Computed values

Compound; Space group; System; Theory; Theoretical energy gap [eV]
AlIn₄PAs₄; No. 160; -; PBEsol0; 1.59
B₂Al₄AsSb₅; No. 156; under +4.5% shear between [0001] and [11̄00]; M06-HF; 4.75
Al₂Ga₂PAs₃; No. 38; with the lattice vectors of Ga₂Al₂PSb₃; HSE06; 0.76
RhAgK₂F₆; No. 225; -; BLYP; 1.31